First-principles data

| Compound | Space group | Case | Theory | Remark | Mean electron effective mass [m_e] |
|---|---|---|---|---|---|
| Ca2Sr2As2O | #35 | +1% (100) biaxial strain | rev-vdW-DF2 | - | 0.27 |
| SnTi2O6 | #21 | - | PBE+U | doubtful | 2.16 |
| scandium oxysulphide | #139 | - | DFT (r2SCAN) | - | 5.00 |
| Ca2SrP2O8 | R-3m | - | DFT-PBEsol | - | 1.36 |
| pyrargyrite silver orthothioantimonite | - | external pressure of 1.5 GPa | DFT-PBEsol | - | 0.39 |
| Mo3WS4Se4 | #6 | -2% (001) biaxial strain | GFN1-xTB (tight binding) | doubtful: it relaxed to a cell whose proportions differ from the given one's by over 8% | 0.80 |
| HfGeSi2O8 | #119 | - | DFT-PBE | - | 0.38 |
| Nb2LiKO6 | #160 | - | DFT (r2SCAN) | - | 1.93 |